Calculated properties

InGaZnO4 [P2/m], Mn on Ga's site, with its cations ordered, net spin 2 μB at charge +2 and 3 μB at charge +1 by HSE06 + one-dimensional multiphonon theory (remark: such values missed their lab check badly, and real capture can be far faster) => direct multiphonon capture cross-section at 300 K (hole capture at charge +1) 2.6e-21 cm², direct multiphonon capture cross-section at 150 K (hole capture at charge +1) 9.5e-24 cm², direct multiphonon capture cross-section at 450 K (hole capture at charge +1) 3.7e-20 cm², direct multiphonon capture coefficient at 300 K (hole capture at charge +1) 2.1e-14 cm³/s, activation energy of the capture cross-section near 300 K (hole capture at charge +1) 0.19 eV
diamond-cubic Ge [Fd-3m], Re on Ge's site, net spin 1 μB at charge 0 and 0 μB at charge -1 by r²SCAN + one-dimensional multiphonon theory with HSE06 coupling (remark: one charge would lose its carrier to a band; other routes probably dominate; such values missed their lab check badly, and real capture can be far faster) => direct multiphonon capture cross-section at 300 K (hole capture at charge -1) 1e-21 cm²
orthorhombic N$_2$OSi$_2$ [Cmc2$_1$], oxygen vacancy defect, net spin 0 μB at charge +2 and 1 μB at charge +1 by DD-r²SCAN + one-dimensional multiphonon theory with HSE06 coupling (remark: one charge is never the lowest (negative U); the repulsion is overstated; such values missed their lab check badly, and real capture can be far faster) => direct multiphonon capture cross-section at 300 K (hole capture at charge +1) 8.2e-22 cm²
monoclinic HfO2 [P21/c], Cr on Hf's site, net spin 2 μB at charge 0 and 3 μB at charge -1 by HISS + one-dimensional multiphonon theory with HSE06 coupling (remark: the host also self-traps holes; other routes probably dominate; such values missed their lab check badly, and real capture can be far faster) => direct multiphonon capture cross-section at 300 K (hole capture at charge -1) 1.3e-15 cm²
monoclinic O$_2$Zr [P2$_1$/c], osmium replacing zirconium, net spin 1 μB at charge -1 and 0 μB at charge -2 by HSE06 + one-dimensional multiphonon theory (remark: the carrier changes its orbital on the way; such values missed their lab check badly, and real capture can be far faster) => direct multiphonon capture cross-section at 300 K (electron capture at charge -1) 1.8e-16 cm², direct multiphonon capture cross-section at 150 K (electron capture at charge -1) 5.7e-17 cm², direct multiphonon capture cross-section at 450 K (electron capture at charge -1) 2.8e-16 cm², direct multiphonon capture coefficient at 300 K (electron capture at charge -1) 1.2e-09 cm³/s, activation energy of the capture cross-section near 300 K (electron capture at charge -1) 0.03 eV
4H-SiC [P63mc], interstitial Co, net spin 2 μB at charge +1 and 1 μB at charge 0, in a metastable form at charge +1 by HISS + one-dimensional multiphonon theory with HSE06 coupling (remark: one charge is never the lowest (negative U); from an extrapolated curve; other routes probably dominate; such values missed their lab check badly, and real capture can be far faster) => direct multiphonon capture cross-section at 300 K (hole capture at charge 0) 3.1e-22 cm²
Si, complex of a substitutional carbon impurity and a substitutional arsenic impurity, net spin 0 μB at charge +1 and 1 μB at charge 0 by r²SCAN + one-dimensional multiphonon theory with HSE06 coupling (remark: the pair isn't bound at some charges; from an extrapolated curve; near or past the s-wave limit, so it only shows fast capture; such values missed their lab check badly, and real capture can be far faster) => direct multiphonon capture cross-section at 300 K (electron capture at charge +1) 2.9e-13 cm²
β-N$_4$Si$_3$ [P6$_3$/m], tin replacing silicon, net spin 1 μB at charge -1 and 0 μB at charge -2 by DD-r²SCAN + one-dimensional multiphonon theory with HSE06 coupling (remark: one charge is never the lowest (negative U); it has rearranged away from the named sites; one vibration describes it poorly; depends on where the coupling is taken; such values missed their lab check badly, and real capture can be far faster) => direct multiphonon capture cross-section at 300 K (electron capture at charge -1) 1.9e-17 cm²
alpha-Al$_2$O$_3$ [R$\bar{3}$c], gallium replacing aluminum, net spin 0 μB at charge 0 and 1 μB at charge -1 by HSE06 + one-dimensional multiphonon theory (remark: one charge is never the lowest (negative U); from an extrapolated curve; such values missed their lab check badly, and real capture can be far faster) => direct multiphonon capture cross-section at 300 K (electron capture at charge 0) 1.1e-17 cm², direct multiphonon capture cross-section at 150 K (electron capture at charge 0) 2.3e-19 cm², direct multiphonon capture cross-section at 450 K (electron capture at charge 0) 1.1e-16 cm², direct multiphonon capture coefficient at 300 K (electron capture at charge 0) 2e-10 cm³/s, activation energy of the capture cross-section near 300 K (electron capture at charge 0) 0.16 eV
GaN, lithium replacing gallium, net spin 1 μB at charge -1 and 0 μB at charge -2 by DD-r²SCAN + one-dimensional multiphonon theory with HSE06 coupling (remark: the carrier changes its orbital on the way; such values missed their lab check badly, and real capture can be far faster) => direct multiphonon capture cross-section at 300 K (electron capture at charge -1) 2.7e-24 cm²
bixbyite In$_2$O$_3$, indium vacancy defect, on the In site with 6 O neighbours at a mean 2.19 Å, net spin 1 μB at charge 0 and 0 μB at charge -1 by DD-r²SCAN + one-dimensional multiphonon theory with HSE06 coupling (remark: one charge is never the lowest (negative U); other routes probably dominate; such values missed their lab check badly, and real capture can be far faster) => direct multiphonon capture cross-section at 300 K (electron capture at charge 0) 9.8e-21 cm²
low quartz (O$_2$Si), complex of an oxygen vacancy defect and arsenic replacing silicon, net spin 0 μB at charge +1 and 1 μB at charge 0, in a metastable form at charge +1 by r²SCAN + one-dimensional multiphonon theory with HSE06 coupling (remark: such values missed their lab check badly, and real capture can be far faster) => direct multiphonon capture cross-section at 300 K (hole capture at charge 0) 6.7e-21 cm²
monoclinic Ga$_2$O$_3$, silver replacing gallium, on the Ga site with 6 O neighbours at a mean 2.00 Å, net spin 1 μB at charge +1 and 2 μB at charge 0 by r²SCAN + one-dimensional multiphonon theory with HSE06 coupling (remark: other routes probably dominate; depends on where the coupling is taken; such values missed their lab check badly, and real capture can be far faster) => direct multiphonon capture cross-section at 300 K (electron capture at charge +1) 9.5e-21 cm²